Calculated properties

OH-covered SiO$_{2}$ (101) surface (α-cristobalite model) with 4.9 (Si-O)3Si-OH groups per nm², etch step (*O)3Si(OH) + HF(g) + H2O(g) → (*O)2SiF(OH) + *OH + H2O(g) (HF breaking the Si-O back bond, with H2O as the proton's relay), 1.63 nm² slab cell by rev-vdW-DF2//r²SCAN+rVV10 (remark: r2SCAN+rVV10 missed its lab check on barriers) => intrinsic barrier from the adsorbed state 1.12 eV, E$_{TS}$ relative to the separated reactants -0.16 eV, reverse barrier from the adsorbed products 0.22 eV
amorphous Al2O3 with 7.2 OH per nm², reaction C2H5O* + H* → EtOH at a full inhibitor layer of ethanol (bound by EtOH + OH* → C2H5O* + H2O; 5.4 per nm²), 1.11 nm² cell by HSE06-D3(BJ)//r²SCAN+rVV10 (remark: r2SCAN+rVV10 missed its lab check on layers' densities and losses; one patch of a glass that a learned potential made; the slab has a lower form) => E$_{a}$ 0.34 eV, ΔE$_{rxn}$ to the adsorbed products 0.13 eV, ΔE$_{rxn}$ to the separated products 0.94 eV, product desorption energy 0.81 eV
Si(100)-(2×1), with one Cl on each dimer atom, etch step (*Si)2(*SiCl)SiCl + HCl(g) → (*Si)2SiCl2 + *SiHCl (HCl breaking the Si-Si dimer bond; biaxially strained by +2%), 1.23 nm² cell by HSE06-D3(BJ)//r²SCAN+rVV10 (remark: r2SCAN+rVV10 missed its lab check on barriers; a lower path may exist) => ΔE‡ relative to the adsorbed reactants 1.75 eV, E$_{TS}$ (relative to separated reactants) 1.59 eV, ΔE‡_rev 1.91 eV, effective activation energy E$_{a}$,eff (greatest rise from any state to any later state) 1.75 eV
Si0.5Ge0.5(100)-(2×1), with one H on each dimer atom, etch step (*Si)SiF3 + HF(g) → *SiH + SiF4(g) (HF breaking the last Si-Si back bond; once the site has reacted with 2 HF), at a site where one Si atom starts bonded to F at 1.58, F at 1.59, F at 1.59, Si at 2.33 Å, 1.22 nm² cell by HSE06-D3(BJ)//r²SCAN+rVV10 (remark: r2SCAN+rVV10 missed its lab check on barriers; one random arrangement of the alloy) => intrinsic barrier from the adsorbed state 1.67 eV, E$_{TS}$ relative to the separated reactants 1.43 eV, reverse barrier from the adsorbed products 3.06 eV
amorphous Si3N4 with 4.3 NH2 and 4.3 NH per nm², etch step (*N)2SiF2 + H2O(g) → (*N)SiF2(OH) + *NH (H2O breaking the Si-N back bond; once the site has reacted with 1 HF), at the Si that starts bonded to F at 1.59, F at 1.60, N at 1.72 and N at 1.73 Å, whose 1.72 Å bond breaks, 1.16 nm² cell by RPBE//r²SCAN+rVV10 (remark: r2SCAN+rVV10 missed its lab check on barriers; its edge-sharing tetrahedra may be unusually reactive; one patch of a glass that a learned potential made; one site of one small amorphous model; the surface is metastable, as it has a lower form) => ΔE‡ relative to the adsorbed reactants 1.70 eV, E$_{TS}$ (relative to separated reactants) 1.51 eV, ΔE‡_rev 1.45 eV
(110) surface of niobium carrying 3.3 F per nm² on the terrace, etch step *NbF3 + *F → NbF4(g) (the Nb is an adatom, and takes F from the terrace), 1.23 nm² slab cell by RPBE//r²SCAN+rVV10 (remark: not checked against measurements; a higher saddle may lie on the way; the initial surface has a lower form) => E$_{a}$ 0.28 eV
W(110) with 3.5 Cl per nm² on its terrace, etch step *WCl4 + *Cl → WCl5(g) (the W is an adatom, and takes Cl from the terrace), 1.13 nm² cell by RPBE//r²SCAN+rVV10 (remark: not checked against measurements) => activation energy from the initial state 0.86 eV, energy barrier of the back reaction from an intermediate 0.33 eV
model native oxide of Cu: Cu$_{2}$O(100), bridging OH coverage 5.6 per nm², reaction AcOH → OAc* + H* (by O-H scission; AcOH = acetic acid), in-plane cell area 1.43 nm² by rev-vdW-DF2//r²SCAN+rVV10 (remark: r2SCAN+rVV10 missed its lab check on barriers) => transition-state energy relative to the adsorbed state 0.48 eV, apparent activation energy relative to the separated reactants -0.31 eV
a-HfO$_{2}$ slab with 6.7 surface OH per nm², reaction butanal → butanal* (bound by its C and its O), in-plane cell area 1.19 nm² by rev-vdW-DF2//r²SCAN+rVV10 (remark: r2SCAN+rVV10 missed its lab check on barriers; one patch of a glass that a learned potential made) => transition-state energy relative to the adsorbed state 0.38 eV, apparent activation energy relative to the separated reactants -0.63 eV
clean (0001) facet of Ru, reaction [C2H3O2]* + MoCl5 → Cl* + [C2H3O2]MoCl4* at a full inhibitor layer of acetic acid (bound by AcOH → C2H3O2* + ½ H2; 7.6 per nm²), in-plane cell area 1.57 nm² by optB88-vdW//r²SCAN+rVV10 (remark: not checked against measurements; the adsorbed precursor is ionized, so this holds only at about one per cell) => transition-state energy relative to the adsorbed state 2.46 eV
pristine TiN(100), reaction Zr(NMe2)4 → C8H23N4Zr* + H* (by C-H scission, with the H going to the surface's N; Zr(NMe2)4 = tetrakis(dimethylamido)zirconium), in-plane cell area 1.16 nm² by rev-vdW-DF2//r²SCAN+rVV10 (remark: r2SCAN+rVV10 missed its lab check on barriers) => transition-state energy relative to the adsorbed state 1.32 eV, apparent activation energy relative to the separated reactants -1.34 eV